First-principles data

diffusion of the pair of substitutional Ge and a vacancy on Si sites along the Σ13 (510)[001] symmetric tilt grain boundary in diamond-cubic Si, charge 0 by DD-PBE0 (remark: not checked against measurements) -> E(segregated defect) − E(same defect in bulk Si) -1.53 eV